Computed values

Crystal  Space group  System  Method  Remark  Result  experiment
hexagonal WC  P-6m2  +3% biaxial strain in the (0001) plane, other dimensions held  DFT-r2SCAN  -  electronic density of states near the Fermi level (within about 0.2 eV) 0.148 states/eV per atom; isotropically averaged Drude plasma energy 3.049 eV; Drude plasma frequency for light polarized in the basal plane 3.244 eV; Drude plasma energy ħω_p along the c axis 2.617 eV; bulk resistivity × MFP, directional mean 28.14 10⁻¹⁶ Ω m²; ρλ perpendicular to the c-axis 24.73 10⁻¹⁶ Ω m²  -
shandite-type Ni3Sn2S2  -  -  LDA+SOC  -  electronic density of states near the Fermi level (within about 0.2 eV) 0.504 states/eV per atom  -
beta-Sn  -  -  DFT-PBE  -  electronic density of states near the Fermi level (within about 0.2 eV) 0.505 states/eV per atom; average v_F 12.30 10⁵ m/s; isotropically averaged Drude plasma energy 8.805 eV; Drude plasma frequency for light polarized in the basal plane 9.120 eV; Drude plasma energy ħω_p along the c axis 8.139 eV; bulk resistivity × MFP, directional mean 8.666 10⁻¹⁶ Ω m²  -
Ag  No. 225  -  DFT-PBEsol  -  electronic density of states near the Fermi level (within about 0.2 eV) 0.263 states/eV per atom; average v_F 14.18 10⁵ m/s; arithmetic mean of the Voigt and Reuss shear moduli 35.39 GPa; Young's modulus (Voigt–Reuss–Hill average) 96.63 GPa; stiffness matrix element C11 144.7 GPa; stiffness matrix element C12 107.0 GPa  shear modulus 30.3 GPa (fcc), Young's modulus 82.7 GPa (isotropic), C11 122 GPa (cubic, single crystal, 298 K, adiabatic), C12 89.4 GPa (single crystal)
CsCl-type RuAl  -  -  DFT-PBE  -  electronic density of states near the Fermi level (within about 0.2 eV) 0.807 states/eV per atom; isotropically averaged Drude plasma energy 7.696 eV; bulk resistivity × MFP, directional mean 5.607 10⁻¹⁶ Ω m²  -
Ti2AlC MAX phase  P63/mmc  -1.5% biaxial strain in the (0001) plane  DFT-PBEsol  -  electronic density of states near the Fermi level (within about 0.2 eV) 0.364 states/eV per atom; energy difference ΔE with respect to the unstrained lattice 7.053 meV atom⁻¹; average in-plane stress (tensile positive) -5.606 GPa  -
cubic ScN  -  +2.4% [110] uniaxial strain, lateral dimensions fixed  DFT-PBEsol  -  electronic density of states near the Fermi level (within about 0.2 eV) 0.028 states/eV per atom; energy difference ΔE with respect to the unstrained lattice 8.368 meV atom⁻¹; σ_uniaxial (tensile > 0) 9.783 GPa  -
TiCu  No. 129  cell parameters taken from TiAu  rev-vdW-DF2  -  electronic density of states near the Fermi level (within about 0.2 eV) 0.701 states/eV per atom; average v_F 3.187 10⁵ m/s  -
TaSiC2  No. 166  -  DFT-PBE  -  electronic density of states near the Fermi level (within about 0.2 eV) 0.257 states/eV per atom; average v_F 6.689 10⁵ m/s  -
β-tin Si  No. 141  -  DFT-PBEsol  -  electronic density of states near the Fermi level (within about 0.2 eV) 0.353 states/eV per atom; average v_F 12.71 10⁵ m/s; arithmetic mean of the Voigt and Reuss shear moduli 50.82 GPa; Young's modulus (Voigt–Reuss–Hill average) 133.0 GPa; relative energy (diamond lattice taken as zero) 187.4 meV atom⁻¹; Poisson's ratio ν_H in the Hill approximation 0.308  Si (Fd-3m): shear modulus 66.7 GPa (298 K, Voigt-Reuss-Hill average), Young's modulus 161 GPa (polycrystal), Poisson's ratio 0.23 (polycrystal)
rhombohedral Sb  No. 166  uniaxial [1-100] strain of +0.5%  DFT-r2SCAN  doubtful  electronic density of states near the Fermi level (within about 0.2 eV) 0.080 states/eV per atom  -
ScAu2  I4/mmm  -  DFT (LDA)  -  electronic density of states near the Fermi level (within about 0.2 eV) 0.346 states/eV per atom; average v_F 5.810 10⁵ m/s  -
TaMo3  P4/mmm  on the lattice of WMo3  DFT-PBE  doubtful  electronic density of states near the Fermi level (within about 0.2 eV) 0.514 states/eV per atom  -
NiCu2Al3  No. 123  -  DFT-PBEsol  -  electronic density of states near the Fermi level (within about 0.2 eV) 0.211 states/eV per atom  -
Cr  No. 229  -  PW91  -  electronic density of states near the Fermi level (within about 0.2 eV) 0.684 states/eV per atom; average v_F 5.461 10⁵ m/s  -
TiNbN2  No. 187  cell parameters taken from TiMoN2  WC  -  electronic density of states near the Fermi level (within about 0.2 eV) 0.581 states/eV per atom; average v_F 2.592 10⁵ m/s  -